Simulation summary

crystal	space group	method	remark	E_form [eV atom⁻¹]
Li2BaNb2O7	I4/mmm	r²SCAN	-	-2.97
Gd3Al5O12 (gadolinium aluminum garnet)	Ia-3d, no. 230	r²SCAN	-	-3.52
Au5Fe2Si	Pbam, no. 55	HSE	not the ground state	0.05
ordered Sn1.5Ge0.5C5	R3m, no. 160	PET-MAD-S 1.6 (machine-learned potential)	-	1.29